Calculated properties

Crystal	Symmetry	System	Method	Result
Mn5Al	Cmmm, #65	(100) facet, 3.9 Å film	HSE06	net magnetization 3.17 μB/atom
Y4AlCl5	C2/m, #12	(010) facet, 5.6 Å film	HISS	theoretical Eg 0.00 eV
PtNi6Zn2	C2/m	(100) surface, 3.8 Å film	HSE06	density of states N(E) averaged over approximately EF ± 0.2 eV 0.292 states/eV per atom; spin polarization near EF -14.02 %; maximum local spin moment 0.976 μB
SmMnSi	P4/nmm, #129	-	PBEsol+SOC	theoretical Eg 0.00 eV